{"compound": "Al3LaO7Sr", "space_group": "Cmm2, No. 35", "system": "temperature: 600", "method": "r2SCAN meta-GGA", "c-axis κ_lat at 600 K from first-principles Boltzmann transport (r²SCAN) [W/m-K]": 1.54}
{"compound": "dicalcium plumbide (Ca2Pb)", "space_group": "Pnma, No. 62", "system": "temperature: 600", "method": "r2SCAN meta-GGA", "c-axis κ_lat at 600 K from first-principles Boltzmann transport (r²SCAN) [W/m-K]": 0.63}
{"compound": "yttrium aluminum garnet (Y3Al5O12)", "system": "temperature: 600", "method": "r2SCAN meta-GGA", "c-axis κ_lat at 600 K from first-principles Boltzmann transport (r²SCAN) [W/m-K]": 5.09}